Q: What does r²SCAN on HSE06 geometries give for the Fe interstitial in α-Al2O3 (R-3c) (charge +3, spin 1/2, about Ci symmetry, nucleus: Al with 6 O at 1.80 to 1.97 Å and 1 Fe at 2.27 Å, 2.27 Å from the atom with the most spin, mean of 2 alike) (remark: the isotropic part lacks core polarization)?
A: The isotropic component of the aluminum-27 hyperfine interaction is -4.50 MHz and the axial hyperfine coupling constant b of ²⁷Al with A∥ = a + 2b is 1.24 MHz.